transition-state theory on r2SCAN+rVV10 run on amorphous Si-O-C network in which 9% of the atoms are C and none are H (model stoichiometry Si42C10O64), reaction Si-C + HCl → Si-Cl + H-C of one molecule with one Si-C bond, at one 1.97 Å bond picked for a low transition state, with the attacked Si bonded to 2 O and 2 C, and the leaving C to 4 Si at angles of 84°, 104° and 129° to the bond (remark: not checked against measurements; the glass is a bond-switching model; no tunnelling or back reaction) finished: base-10 logarithm of the ZPE-inclusive rate prefactor in s⁻¹ at 900 °C = 12.2
DFT-r2SCAN run on cubic BAs (F-43m), Be on B's site next to Si on B's site, charge 0 (remark: such values missed their lab check, which had only other elements; one k-point can split like atoms by about 0.3 eV) finished: mean initial-state B 1s binding energy shift of 2 atoms at 3.8 Å from the defect centre, relative to the pristine crystal = -0.12 eV, mean initial-state B 1s binding energy shift of 4 atoms at 4.5 Å from the defect centre, relative to the pristine crystal = -0.15 eV, B 1s EB(defective) − EB(pristine) in the initial-state picture for an atom 5.1 Å from the defect centre = -0.20 eV
RPBE//r2SCAN+rVV10 run on β-Ga2O3(010) slab with a fluorinated surface holding 11.6 F per nm², ligand transfer F* + Al(CH3)3 → CH3* + AlF(CH3)2, which hands CH3 to a top Ga atom (originally bonded to 3 F and 2 O), 1.37 nm² cell (remark: r2SCAN+rVV10 missed its lab check on barriers; a bond has opened before the start, over an unknown barrier; a more strongly bound state lies off this path; the saddle may be that of another motion; the surface is metastable, as it has a lower form) finished: effective activation energy Ea,eff (largest uphill climb from any state to a later one, desorption included) = 0.27 eV
DFT-HSE06 run on cubic boron nitride, O–vacancy defect pair (O_N–v_B), charge -1, spin 1/2, about Cs symmetry, nucleus: B with 4 N at 1.52 to 1.59 Å, 1.52 Å from the atom with the most spin, mean of 2 alike finished: e²qQ/h for ¹¹B = -0.46 MHz, EFG asymmetry parameter η = 0.82, ∫(ρ↑ − ρ↓) dV over the atom's Voronoi cell = -0.005 electrons, site-projected net spin of s character (PAW sphere) = -0.004 electrons, integrated p spin density inside the atomic PAW sphere = -0.011 electrons
rev-vdW-DF2 run on Ta(CH3)(NH)Cl2* → Ta(NH)Cl2* + CH3* on the N-terminated ε-TaN(10-11) surface (remark: this method missed its lab check; the barrier may be far too high, as the path may not begin at the reactant's lowest pose; DFT didn't follow the whole path) finished: reaction barrier measured from the adsorbed reactant = 0.60 eV
ωB97M-V//ωB97X-D3(BJ) run on pre-reaction complex of the gas-phase protolysis WO(OH)2F2 + H2O → WO(OH)3F + HF, singlet (remark: not checked against measurements) finished: ΔH(298 K) relative to separated reactants = -63.5 kJ/mol
rev-vdW-DF2 run on a-InGaZnO4 (6.9 OH/nm²), band of the O-H stretch of weakly hydrogen-bonded OH bonded to Ga and In (one mode per cell) at the reacting site before the step O-H* + O-SiH3* → (O)2SiH2* + H2 (earlier: SiH3(NiPr2) binds at O-H and loses NiPr2 as HNiPr2), 1.2 nm² cell (remark: such values missed their lab check in r2SCAN+rVV10; one small patch, and a learned potential made the glass) finished: harm. freq. = 3545 cm-1
r2SCAN+rVV10 run on NaTaO3 (perovskite), (110) film at +2% biaxial strain, space group Pna21 (remark: not checked against measurements) finished: strain energy referenced to the fully relaxed, stress-free cell = 33.1 meV per formula unit, ½(σ11 + σ22) in the film plane (positive when tensile) = 5.1 GPa